{"compound": "Ti2GaBiS6", "space_group": "P2_1/m", "method": "DFT (r2SCAN)", "DOS at E_F with SOC [per eV per atom]": 0.15}
{"compound": "HgRb3Ge2Br9", "space_group": "P-3m1", "method": "r2SCAN+rVV10", "cell volume per atom [Å³/atom]": 33}
{"compound": "Hf3FeCo8", "space_group": "R3m", "method": "DFT (r2SCAN)", "elastic constant C11 [GPa]": 309, "elastic constant C12 [GPa]": 135, "elastic constant C13 [GPa]": 112, "elastic constant C33 [GPa]": 327, "elastic constant C44 [GPa]": 67.8, "elastic constant C14 [GPa]": -27.2}
{"compound": "Nd2CeRb2Se6", "space_group": "C2/m", "method": "hybrid DFT (HSE06)", "remark": "4f levels left out", "calculated energy gap [eV]": 2.1}
{"compound": "GaTi2V2Se8", "space_group": "Imm2", "method": "DFT (r2SCAN)", "cell volume per atom [Å³/atom]": 22}
{"compound": "AmCm3V4O16", "space_group": "C222", "method": "DFT (r2SCAN)", "effective hole mass parallel to a [m₀]": 14, "effective mass of holes in the b direction [m₀]": 44}
{"compound": "CoGa2Se4", "space_group": "I-4", "method": "hybrid DFT (HSE06)", "calculated energy gap [eV]": 2.7}
{"compound": "Co2O(CO3)2", "space_group": "C2", "method": "r2SCAN+U shifted to the HSE06 gap", "long-wavelength refractive index": 1.71, "clamped-ion dielectric permittivity ε(∞)": 2.93, "refractive index at a wavelength of 589 nm": 1.79, "birefringence Δn at long wavelengths": 0.157, "birefringence Δn at 589 nm": 0.213, "V_d": 10}
{"compound": "Ga5InSr3Ba2", "space_group": "P-6m2", "method": "DFT (r2SCAN)", "magnitude of C_Q(In) [MHz]": 61.3, "highest pure quadrupole resonance frequency of indium [MHz]": 10.2}
{"compound": "Pd5NbZr6", "space_group": "Immm", "method": "DFT (r2SCAN)", "CIELAB lightness": 80, "a* coordinate in CIELAB color space": 2, "b* value": 7, "chroma in the CIE L*a*b* colour space": 8}
{"compound": "TaCoSr4O8", "space_group": "Cmmm", "method": "r2SCAN+U", "effective hole mass parallel to a [m₀]": 0.99, "effective mass of holes in the b direction [m₀]": 1.9, "m_h* (∥ c) [m₀]": 24}
{"compound": "Y2Ga2Te", "space_group": "R-3m", "method": "DFT (r2SCAN)", "B_0 [GPa]": 71}
{"compound": "C12H14Cl6N2Pu", "space_group": "P-1", "method": "r2SCAN+rVV10", "average Bader volume per N atom [Å3]": 13.9, "average Bader volume per H atom [Å3]": 5.5, "average Bader volume per Pu atom [Å3]": 17.9, "average Bader volume per C atom [Å3]": 10.2, "average Bader volume per Cl atom [Å3]": 33.1}
{"compound": "Y2Rh3PdIn2", "space_group": "P3m1", "method": "DFT (r2SCAN)", "B_0 [GPa]": 120}
{"compound": "La4CTe", "space_group": "C2/c", "method": "DFT (r2SCAN)", "E_F-referenced center of mass of the occupied Te 5s partial DOS [eV]": -12.05, "Te 5p electron count per atom (filled states)": 4.4, "E_F-referenced center of mass of the occupied Te 5p partial DOS [eV]": -3.92}
{"compound": "PtIrRh2", "space_group": "P4/mmm", "method": "DFT (r2SCAN)", "g(E_F) [per eV per atom]": 1.02}
{"compound": "Mg2RhPt5", "space_group": "Pbam", "method": "DFT (r2SCAN)", "interband contribution to ε_2 at 3 eV": 11, "interband contribution to ε_2 at 5 eV": 4.7}
{"compound": "RuBiO4", "space_group": "Pc", "method": "DFT (r2SCAN)", "O 2p electron count per atom (filled states)": 4.9, "occupied O 2p band centre relative to the VBM [eV]": -3.72}
{"compound": "LaRhPd", "space_group": "Imma", "method": "DFT (r2SCAN)", "La 5d projected DOS at the Fermi level (states/eV per La atom)": 0.52, "La 4f projected DOS at the Fermi level (states/eV per La atom)": 0.060, "Rh 4d projected DOS at the Fermi level (states/eV per Rh atom)": 0.55, "Pd 4d projected DOS at the Fermi level (states/eV per Pd atom)": 0.29}
{"compound": "V3Sb2S6", "space_group": "P63/mcm", "method": "hybrid DFT (HSE06)", "calculated energy gap [eV]": 0.0}
{"compound": "NdAgRbCl5", "space_group": "C2/c", "method": "r2SCAN+rVV10", "electron effective mass along a direction 13° from the reciprocal axis c* [m₀]": 0.60, "electron effective mass along b [m₀]": 0.96, "effective electron mass at 13° to the a direction [m₀]": 1.2}
{"compound": "C14H10N4", "space_group": "P-1", "method": "hybrid DFT (HSE06)", "calculated min. direct gap [eV]": 3.54, "calculated E_g^SOC [eV]": 3.46}
{"compound": "Pd4YLaGe2", "space_group": "P-6m2", "method": "DFT (r2SCAN)", "La 5d electron count per atom (filled states)": 1.9, "E_F-referenced center of mass of the occupied La 5d partial DOS [eV]": -2.59, "La 4f electron count per atom (filled states)": 0.2, "E_F-referenced center of mass of the occupied La 4f partial DOS [eV]": -2.21, "Y 4d electron count per atom (filled states)": 1.9, "E_F-referenced center of mass of the occupied Y 4d partial DOS [eV]": -2.81}
{"compound": "Pt5ScB", "space_group": "P4/mmm", "method": "DFT (r2SCAN)", "scandium electric field gradient (V_zz) [×10²¹ V/m²]": -0.43, "asymmetry parameter of the electric field gradient at Sc": 0.00, "magnitude of C_Q(Sc) [MHz]": 2.29, "highest pure quadrupole resonance frequency of scandium [MHz]": 0.491, "boron electric field gradient (V_zz) [×10²¹ V/m²]": 0.24, "asymmetry parameter of the electric field gradient at B": 0.00}